DFT results

Within HSE06 on r²SCAN geometries, a Zn atom (bonded to 4 O; 3.85 Å from the defect) at an O vacancy (charge 0; the missing O was bonded to 1 In, 1 Ga and 1 Zn; nearest metals Ga at 1.4 Å, In at 1.8 Å, Zn at 2.4 Å, Zn at 3.2 Å and Zn at 3.3 Å) in amorphous In-Ga-Zn-O (In:Ga:Zn = 1:1:2) (remark: such values missed their lab check; a learned potential made the glass) is found to have a nuclear quadrupole coupling constant C_Q of ⁶⁷Zn of -13.7 MHz.

An inhibitor layer of ethanol (bound by EtOH + OH* → C2H5O* + H2O) on a-Al$_2$O$_3$ with an OH site density of 7.2 sites/nm² (surface cell area 1.11 nm²) was studied in optB88-vdW//r²SCAN+rVV10 (remark: r2SCAN+rVV10 missed its lab check on layers' densities and losses; one patch of a glass that a learned potential made; the slab has a lower form), where its reaction energy per added molecule from 0 to 0.9 per nm² equals -0.29 eV, its reaction energy per added molecule from 0.9 to 1.8 per nm² equals -0.22 eV, its reaction energy per added molecule from 1.8 to 2.7 per nm² equals -0.21 eV, its reaction energy per added molecule from 2.7 to 3.6 per nm² equals -0.22 eV, its reaction energy per added molecule from 3.6 to 4.5 per nm² equals -0.03 eV and its reaction energy per added molecule from 4.5 to 5.4 per nm² equals 0.15 eV.

cyclo[C(CHCH)CHCHCHCH]* + O* → cyclo[C(CHCH)CCHCHCH]* + OH* on Rh(211) was studied in harmonic transition-state theory on optB88-vdW//rev-vdW-DF2 (remark: the same calculation in rev-vdW-DF2 missed its lab check on barriers), where its base-10 logarithm of the per-site forward rate constant in s⁻¹ at 200 °C and unit coverages equals 3.6, its base-10 logarithm of the per-site forward rate constant in s⁻¹ at 300 °C and unit coverages equals 5.3, its base-10 logarithm of the per-site forward rate constant in s⁻¹ at 400 °C and unit coverages equals 6.5 and its common logarithm of the rate constant of the back reaction in s⁻¹ per site, at 300 °C and unit coverages equals 3.7.

Within r²SCAN on r²SCAN+rVV10 geometries, intact adsorbed SiMe3(NMe2) on bare Ru(0001) slab (surface concentration Γ = 0.99 nm⁻²) is found to have a work function of the adsorbate-covered surface of 3.49 eV.

Within harmonic transition-state theory on rev-vdW-DF2, the reaction W(CH3C(CH2)(CH3)N)((CH3)3CN)(N(CH3)2)2* → W((CH3)3CN)(N(CH3)2)2* + CH3C(CH2)(CH3)N* on Si-terminated tetragonal WSi2(112) (remark: this method missed its lab check on barriers) is found to have a log10 of the forward rate constant in s⁻¹ at 200 °C of -3.5, a log10 of the forward rate constant in s⁻¹ at 300 °C of -0.8, a log10 of the forward rate constant in s⁻¹ at 400 °C of 1.1 and a common logarithm of the rate constant of the back reaction in s⁻¹ per site, at 300 °C and unit coverages of -11.3.

[La(C$_2$H$_4$O$_7$P$_2$)(H$_2$O)$_5$]⁻(aq) (dodecahedral, singlet, ligand bound by 3 phosphoryl O, protonated at alcohol O; ligand, in any protonation state: 1-hydroxyethane-1,1-diphosphonate) was studied in ωB97M-V/SMD//B3LYP-D4 with 12 explicit outer waters, where its total IAO charge on the outer water molecules equals -0.36 e.

The reaction O-H* + Ru(tmm)(CO)3 → O-Ru(CO)3(tmm·H)* (Ru(tmm)(CO)3 = tricarbonyl(trimethylenemethane)ruthenium) on amorphous HfO2 with 6.7 OH per nm² (1.19 nm² cell) was studied in ωB97M-V//r²SCAN+rVV10 (remark: r2SCAN+rVV10 missed its lab check on barriers; one patch of a glass that a learned potential made), where its activation barrier from the adsorbed state equals 1.49 eV and its apparent activation energy relative to the separated reactants equals 0.55 eV.

Within DFT (PBEsol), rock salt Ga0.75Sc0.25N with Y on 12.5% of the cation sites (stress-free, one quasi-random Ga30Sc12Y6N48 cell) (remark: not checked against measurements) is found to have a cell length a of 4.403 Å.

Within r²SCAN on r²SCAN+rVV10 geometries, a C atom (bonded to 2 H, C and Ga; one of 3 alike) of intact adsorbed GaEt3 on bare Cu(111) slab (surface concentration Γ = 1.14 nm⁻²) is found to have an initial-state Bader charge of C (no core hole) of -0.38 e, a Bader charge of C with the core hole (hole charge included) of -1.16 e, a Bader electron gain ΔN of the adsorbate in response to core ionization (overestimates the transferred charge) of 0.51 and a full span of initial-state C 1s XPS shifts within the set of like atoms (highest − lowest) of 0.08 eV.

Within RPBE on PBEsol geometries, Ti-site Si at an ⟨a⟩ edge dislocation of the prismatic slip system in Ti (P6$_3$/mmc, hexagonal) (Burgers vector b = 1/3⟨11-20⟩, dislocation line ∥ [0001], glide plane (1-100), defect spacing along the line 9.2 Å) (remark: the same calculation in r2SCAN missed its lab check in other metals) is found to have a dislocation binding energy E$_b$ (E$_b$ > 0 means attraction) of 0.51 eV.

Within B2GP-PLYP-D3(BJ)//ωB97X-D3(BJ), the process RuI(g) + e⁻ → Ru⁺(g) + I(g) + 2e⁻ (remark: not checked against measurements; includes a large, rough spin-orbit shift; an atom's spin-orbit lowering may be too small) is found to have a thermochemical threshold at 0 K of 9.77 eV.

gaseous LaO (name: lanthanum monoxide) was studied in ωB97X-D3(BJ), where its Hirshfeld charge q(La) equals 0.59 e, its Hirshfeld charge q(O) equals -0.59 e, its Hirshfeld N$_α$ − N$_β$ for the La atom equals 1.00 and its Hirshfeld N$_α$ − N$_β$ for the O atom equals 0.00.

Within r2SCAN meta-GGA, CuS$_2$ (Pnnm, orthorhombic) (crystal structure from r2SCAN, cell edges c, a, b in order of increasing length) is found to have a product of bulk resistivity and electron mean free path for current along a, with constant mean free path of 9.60 ×10⁻¹⁶ Ω m², a resistivity–mean free path product for transport along b, constant-λ approximation of 15.0 ×10⁻¹⁶ Ω m², a product of bulk resistivity and electron mean free path for current along c, with constant mean free path of 13.4 ×10⁻¹⁶ Ω m² and a ρλ product (constant mean free path, from the direction-averaged conductivity) of 12.2 ×10⁻¹⁶ Ω m².

Zr vacancy in ZrAl (Cmcm) was studied in DFT (PBEsol) (remark: the same calculation in r2SCAN missed its lab check on diffusion in compounds; its lowest form is Al vacancy plus Al on Zr's site), where its migration energy along the c axis equals 1.66 eV, its activation enthalpy for diffusion parallel to c, ΔH$_f$ + ΔH$_m$, at stoichiometry and 300 °C equals 4.42 eV and its c-direction migration barrier E$_m$ (reference: lowest metastable intermediate on the path) equals 1.45 eV.

Within PW6B95-D3(BJ)//ωB97X-D3(BJ), the CH$_3$C(O)OH···cyclo[OSiH$_2$OSiH$_2$] reactant complex leading to CH$_3$C(O)OSiH$_2$OSiH$_2$OH in the gas phase (singlet; second reactant: a molecular model of a siloxane ring of two Si; surface modeled: silica) (remark: not checked against measurements) is found to have a ΔH(298 K) relative to separated reactants of -54.8 kJ/mol.

Within ωB97X-D3(BJ), the reaction of AlCl₃ with HI to form AlCl₂I and HCl in the gas phase is found to have a Δ$_r$S(298 K, 1 bar) of 8.2 J/(mol K) and a zero-point energy difference (products minus reactants) of 2.0 kJ/mol.

MgAu2Ga (P63/mmc) was studied in r²SCAN + Boltzmann transport (remark: this method missed its lab check), where its phonon-limited electrical resistivity along a at 295 K equals 6.63 uOhm cm, its ρ$_{ph}$ along the c axis at 295 K equals 19.2 uOhm cm and its average electrical resistivity over crystal directions at 295 K, phonon scattering only equals 8.48 uOhm cm.

Within r²SCAN+rVV10//rev-vdW-DF2, ring cleavage of surface-bound cyclo[CCCH$_2$CHCCCHCH$_2$] to give the open-chain species CCHCH$_2$CCCH$_2$CHC* on Ir(211) (remark: the same calculation in rev-vdW-DF2 missed its lab check) is found to have an activation energy (E$_a$) relative to the adsorbed reactant state of 0.91 eV.

Within r2SCAN meta-GGA, a Ga atom (neighbours O at 1.85, 1.88 and 1.92 Å; H at 1.56 Å; nearest metal Zn at 2.88 Å; 1.56 Å from the defect) at interstitial H (charge -1; as H on metal; nearest metals Ga at 1.6 Å, Zn at 2.1 Å, In at 2.7 Å, Zn at 3.2 Å and Ga at 3.3 Å) in amorphous In-Ga-Zn oxide (In:Ga:Zn = 1:3:6) (remark: such values missed their lab check; a learned potential made the glass; usually not the lowest form at this charge; includes a lasting rearrangement of the glass) is found to have a ⁷¹Ga quadrupolar coupling constant C_Q of -23.1 MHz and an asymmetry η$_Q$ of the quadrupole coupling tensor of 0.26.

Within PBE0-D3(BJ)//ωB97X-D3(BJ), the gas-phase dissociative ionization e⁻ + HCOCl → CHCl⁺ + O + 2 e⁻ (remark: not checked against measurements) is found to have a thermochemical threshold at 0 K of 16.83 eV.

Within r2SCAN meta-GGA, a Zn atom (bonded to 4 O; 3.39 Å from the defect) at an O vacancy (charge +2; the missing O was bonded to 1 In, 1 Ga and 1 Zn; nearest metals Zn at 2.0 Å, In at 2.3 Å, Ga at 2.5 Å, Zn at 3.1 Å and In at 3.3 Å) in amorphous InGaZnO4 (cooled at 270 K/ps) (remark: such values missed their lab check; a learned potential made the glass; the sign means little, as η is near 1) is found to have a nuclear quadrupole coupling constant C_Q of ⁶⁷Zn of -33.8 MHz and an asymmetry η$_Q$ of the quadrupole coupling tensor of 0.98.

A titanium-for-silicon substitution neighboring a vacancy on the carbon sublattice in 4H-SiC (4H polytype, charge +1, spin 1/2, on the hexagonal site of C and the quasi-cubic site of Si, about Cs symmetry, nucleus: Si with 3 C at 1.86 to 1.87 Å, 2.82 Å from the atom with the most spin) was studied in HSE06 hybrid DFT (remark: the isotropic part lacks core polarization), where its Fermi-contact hyperfine coupling a for silicon-29 equals -74.9 MHz and its A$_{dip}$(²⁹Si) (A∥ = A$_{iso}$ + 2A_dip) equals -21.4 MHz.

Within r²SCAN on r²SCAN+rVV10 geometries, 2H-WS$_2$ (P63/mmc) substitutionally doped with vanadium to 7.7×10²⁰ cm⁻³ (4.17% of the tungsten sites) (bulk layered structure, periodically repeated neutral impurities, r2SCAN+rVV10 lattice of the pure host, spin-orbit coupling not included) (remark: not checked against measurements) is found to have an ε$_v$ − ε$_F$ for the undoped host with a jellium background at matched hole concentration of 0.423 eV.

Ti in place of one Si atom 2.6 Å below the Si/Ti-terminated Ti5Si3(0001) surface was studied in RPBE on rescaled rev-vdW-DF2 geometries (remark: the same calculation in rev-vdW-DF2 missed its lab check on pure metals), where its E$_{sub}$ (Ti replacing Si, solid Ti and Si as references) equals 2.69 eV and its impurity segregation energy, E(this site) − E(same site type 5.1 Å deep) equals -0.31 eV.

Within r2SCAN meta-GGA, Si substituting for Mo at the (103)[010] symmetric tilt grain boundary in C11b MoSi2 (substituting on the most compressed Mo site, one antisite atom per 0.99 nm²) (remark: not checked against measurements) is found to have an E$_{seg}$ relative to a substitutional site in bulk MoSi$_2$ (negative if bound) of -0.35 eV.

The reaction Hf(NMe2)4 → Hf(NMe2)3* + NMe2* (dissociative adsorption) on bare GaN(10-10) surface (0.99 nm² supercell) was studied in RPBE//r²SCAN+rVV10 (remark: not checked against measurements; other bonds change too), where its reaction energy ΔE, separated reactants → product equals -0.78 eV.

Within r²SCAN+rVV10, initially bare InP(110), after adsorbing 2.7 Cl per nm² (1.47 nm² cell) (remark: a rebuilt layer, which a real surface needn't reach; this method missed its lab check on level shifts) is found to have a ΔE$_{vac}$ vs. the unmodified surface (referenced to the potential deep in the slab) of 0.73 eV.

Within RPBE on rescaled r²SCAN geometries, a free-standing (110) nanofilm (thickness 3.04 nm) of NiAl (Pm-3m, cubic) (15-atomic-layer-thick film) is found to have a N(E$_F$) of 0.446 states/(eV atom).

Within rev-vdW-DF2, SiH$_3$Cl* → SiH$_3$* + Cl* on the Si-terminated C54-TiSi$_2$(111) surface (remark: this method missed its lab check; a pose with a barely broken bond is lower) is found to have an activation energy (E$_a$) relative to the adsorbed reactant state of 0.22 eV.

Within r²SCAN+rVV10, HexSH adsorbed on diamond(100)-(2×1), with one H on each dimer atom (coverage 0.99 per nm², intact) is found to have a q$_{ads}$ (Bader, net) of -0.01 e and a change in vacuum level on adsorption of 0.06 eV.

Within rev-vdW-DF2, 4-atom Ir cluster on α-SiO$_2$(101) (cristobalite) with a surface F density of 4.9 nm⁻² (most stable configuration found, no reaction with the surface) (remark: the same calculation in r2SCAN+rVV10 missed its lab check; rests on an intact structure that is metastable against reacting with the surface) is found to have an energy per atom relative to the bulk metal of 3.80 eV, an E$_b$/n relative to isolated gas-phase atoms (positive = bound) of 3.91 eV and a fragmentation energy, N → 2 + 2 atoms, both fragments adsorbed of 4.83 eV.

Within LAK on r²SCAN geometries, an H atom (neighbours In at 1.87 Å (which has 5 O), In at 2.08 Å (5 O), In at 2.36 Å (5 O); nearest O at 2.61 and 2.65 Å) at an O vacancy holding two H (charge 0; as two H on metals; the missing O was bonded to 3 In; nearest metals In at 2.0 Å, In at 2.4 Å, In at 2.5 Å, In at 2.6 Å and In at 3.1 Å) in amorphous In-Ga-Zn oxide (In:Ga:Zn = 5:1:6) (remark: such values missed their lab check, which had only other elements; a learned potential made the glass; includes a lasting rearrangement of the glass) is found to have a ²H QCC (C_Q) of 0.055 MHz and an asymmetry η$_Q$ of the quadrupole coupling tensor of 0.34.